Task: estimate the r²SCAN with HSE06 band edges result for a substitutional lithium impurity at the magnesium site in Cd1 Mg6 O8 Zn1 [#123] (site 1a at 0 0 0).
Answer: transition level above valence band (0/-1) 0.04 eV and transition level below conduction band (0/-1) 2.92 eV

Q: What does r²SCAN with HSE06 band edges give for interstitial Al in Al4TiO8 [C2/m] (remark: further charges may be stable)?
A: The transition level above valence band (+3/+2) is 2.62 eV and the transition level below conduction band (+3/+2) is 1.55 eV.

Task: estimate the r²SCAN with HSE06 band edges result for a substitutional titanium impurity at the niobium site in Li8 Nb7 O24 Ta1 [#146] (site 9b at 0.17 0.83 0.11) (remark: further charges may be stable).
Answer: transition level above valence band (+3/+2) 1.05 eV and transition level below conduction band (+3/+2) 3.99 eV

Q: What does HSE06 hybrid DFT give for a substitutional nitrogen impurity at the sulfur site in antimony thiophosphate (SbPS<sub>4</sub>) [#2] (site 2i at 0.45 0.08 0.7) (remark: further charges may be stable)?
A: The transition level above valence band (0/-1) is 0.43 eV and the transition level below conduction band (0/-1) is 2.32 eV.